First-principles data

At the PBEsol ΔSCF on HSE06+D3(BJ) geometries level, an Al atom (bonded to 4 O at 1.68 to 1.84 Å; 1.7 Å from the defect's centre; 2.4 Å into the amorphous Al2O3 from the interface) at an O dangling bond (backed by two Al) (charge -1; 1.5 Å into the amorphous Al2O3 from the interface) in a stack of amorphous Al2O3 on monolayer WSe2 (remark: atoms' shifts narrowly missed their lab check; one small model of the interface; the frozen core made Al's shifts 12% off in test molecules) shows a core-level Al 2p binding-energy shift (relative to the same atom without the defect) of -1.33 eV, an initial-state part of the Al 2p shift (relative to the same atom without the defect) of -1.31 eV and a final-state (screening) part of the Al 2p shift (relative to the same atom without the defect) of -0.02 eV.
According to PBEsol ΔSCF on HSE06 geometries, an Al atom (bonded to 1 F at 1.79 Å, 3 O at 1.83 to 1.90 Å and 1 As at 2.51 Å; bonded to the added F; 1.6 Å into the amorphous Al2O3 from the interface) at an As dangling bond (backed by two Ga and one In) with added F (charge -2; 0.7 Å into the amorphous Al2O3 from the interface) in a stack of Al2O3 film on the In0.5Ga0.5As(110) substrate (remark: atoms' shifts narrowly missed their lab check; one small model of the interface; the alloy is an ordered stand-in; the passivant doesn't stay bonded at the defect; the defect has rebonded away from its first site; the frozen core made Al's shifts 12% off in test molecules) has a core-level Al 2p binding-energy shift (relative to the same atom without the defect) of -1.13 eV, an initial-state part of the Al 2p shift (relative to the same atom without the defect) of -0.89 eV and a final-state (screening) part of the Al 2p shift (relative to the same atom without the defect) of -0.24 eV.
At the HSE06 ΔSCF level, an Al atom (bonded to 5 O at 1.80 to 1.99 Å; 3.2 Å from the defect's centre; 0.1 Å into the amorphous InGa3Zn2O8 from the interface) at an O vacancy with added S (charge +2; 1.4 Å into the amorphous InGa3Zn2O8 from the interface) in a stack of amorphous Al2O3 film on amorphous InGa3Zn2O8 (remark: atoms' shifts narrowly missed their lab check; one small model of the interface; includes a wider rearrangement of the stack; an unsure alignment; atoms move off their sites; the frozen core made Al's shifts 12% off in test molecules) shows a core-level Al 2p binding-energy shift (relative to the same atom without the defect) of 1.12 eV.
According to PBEsol ΔSCF on r2SCAN geometries, the Al_C-Be_C associate in C (space group #227) (charge -1, atom: Al with 6 C at 1.86 to 2.25 Å and 1 Be at 1.96 Å, part of the defect) (remark: such values missed their lab check, which had only other elements; one k-point can split like atoms by about 0.3 eV) has a core-level Al 2p binding-energy shift (relative to Al on C's site at charge -1) of 1.25 eV.
At the PBEsol ΔSCF on r2SCAN geometries level, the Al_Si-O_C associate in 4H-SiC (4H polytype, charge +1, on the Si site with 4 C at 1.88 to 1.89 Å and the C site with 4 Si at 1.88 to 1.90 Å, atom: Al with 3 C at 1.94 Å and 1 O at 2.07 Å, part of the defect) (remark: such values missed their lab check, which had only other elements) shows a core-level Al 2p binding-energy shift (relative to Al on Si's site at charge -1) of 1.76 eV.
According to r2SCAN ΔSCF on HSE06 geometries, an Al atom (bonded to 5 O at 1.72 to 1.95 Å; 2.5 Å from the defect's centre; 3.3 Å into the amorphous Al2O3 from the interface) at an O vacancy with added S (charge +4; 5.3 Å into the amorphous Al2O3 from the interface) in a stack of amorphous Al2O3 on amorphous InGaZnO4 (remark: atoms' shifts narrowly missed their lab check; one small model of the interface; includes a wider rearrangement of the stack; atoms move off their sites; the frozen core made Al's shifts 12% off in test molecules) has a core-level Al 2p binding-energy shift (relative to the same atom without the defect) of 1.98 eV.
At the LAK ΔSCF on r2SCAN geometries level, an Al atom (bonded to 6 O at 1.83 to 2.06 Å; 5.4 Å into the amorphous Al2O3 from the electrode's outer plane) in a stack of TaN(001)–amorphous Al2O3–TaN(001) junction (remark: atoms' shifts narrowly missed their lab check; one small model of the interface; the stack has a lower, rebuilt form; the shift's zero is unsure by a few tenths of an eV; the frozen core made Al's shifts 12% off in test molecules) shows a core-level Al 2p binding-energy shift (relative to the mean line 3 to 5.5 Å from the metal in the amorphous Al2O3) of 0.55 eV.